Simulation summary

| Crystal | Space group | System | Functional | Remark | Mean transverse strain [%] |
|---|---|---|---|---|---|
| trigonal Rh<sub>3</sub>Zn<sub>2</sub>Sb | P-3m1, trigonal | uniaxially strained by -2.4% along [11-20] | r²SCAN | - | 1.240 |
| tetragonal Al<sub>2</sub>SSe<sub>2</sub> | I4<sub>1</sub>md, tetragonal | uniaxially strained by -3.6% along [110] | HSE | - | 1.494 |
| tetragonal CuInTe<sub>2</sub> (copper indium telluride) | I-42d, tetragonal | uniaxially strained by -1.5% along [001] | HSE | - | 0.555 |
| tetragonal TiCo<sub>5</sub>Al<sub>4</sub> | P4/mmm, tetragonal | uniaxially strained by +2% along [110] | GGA-PBEsol | - | -0.416 |
| δ-gallium selenide | P6<sub>3</sub>mc, hexagonal | uniaxially strained by -2.4% along [1-100] | HSE06+D3 | - | 0.744 |
| 1T-hafnium diselenide | - | uniaxially strained by -1.5% along [0001] | HSE06+D3 | - | 0.057 |
| Mg3Cu2Zn2P4 | P-3m1 | -0.8% uniaxial strain along [11-20] | r²SCAN | - | 0.255 |
| trigonal La<sub>2</sub>Au<sub>6</sub>Al | P-3m1, trigonal | uniaxially strained by +0.8% along [0001] | r²SCAN | - | -0.357 |
| trigonal Co<sub>5</sub>Pd<sub>4</sub>Ni | P3m1, trigonal | uniaxially strained by -1% along [1-100] | GGA-PBEsol | - | 0.307 |
| tetragonal In<sub>4</sub>Ga<sub>3</sub>AlAs<sub>8</sub> | P-4m2, tetragonal | uniaxially strained by +1.5% along [110] | HSE | - | -0.548 |
| white tin (tin) | - | uniaxially strained by +1.2% along [001] | r²SCAN | - | -0.295 |
| tetragonal Zr<sub>5</sub>Al<sub>3</sub> | I4/mcm, tetragonal | uniaxially strained by -0.75% along [001] | r²SCAN | - | 0.170 |
| rocksaline MgMoN<sub>2</sub> | - | uniaxially strained by +0.5% along [11-20] | HSE | - | -0.096 |
| A7 phosphorus | R-3m, rhombohedral | uniaxially strained by -0.5% along [1-100] | r2SCAN+D3(BJ) | - | 0.127 |
| FeAu2In | Pmmm | +3% uniaxial strain along [100] | GGA-PBEsol | - | -1.107 |
| rhombohedral ordered Cd<sub>0.4</sub>Hg<sub>0.6</sub>S | R3m, rhombohedral | uniaxially strained by +2.4% along [1-100] | HSE | - | -0.853 |
| tetragonal Tl<sub>3</sub>SeO<sub>4</sub>F | I4/mcm, tetragonal | uniaxially strained by -1.2% along [001] | r²SCAN | - | 0.501 |
| hexagonal ZnS (zinc sulfide) | P6<sub>3</sub>mc, hexagonal | uniaxially strained by -1.2% along [11-20] | r²SCAN | - | 0.327 |
| rhombohedral RuCo<sub>2</sub>Ni<sub>2</sub>Si<sub>10</sub> | R3m, rhombohedral | uniaxially strained by +1.2% along [0001] | r²SCAN | - | -0.333 |
| beta-MoGe2 | I4/mmm | +1.6% uniaxial strain along [110] | r²SCAN | - | -0.212 |
| tetragonal Ni<sub>3</sub>Cu<sub>5</sub> | P4mm, tetragonal | uniaxially strained by +2% along [110] | r²SCAN | - | -0.676 |
| tetragonal V<sub>2</sub>Pd<sub>3</sub> | I4/mmm, tetragonal | uniaxially strained by -3% along [110] | r²SCAN | - | 1.304 |
| trigonal ZrSn<sub>3</sub>S<sub>7</sub>Te | P3m1, trigonal | uniaxially strained by +1.6% along [1-100] | r2SCAN+rVV10 | - | -0.433 |
| alpha-carbon monoxide | - | uniaxially strained by -1.2% along [001] | HSE06+D3 | doubtful: two programs disagree under rev-vdW-DF2 | 2.040 |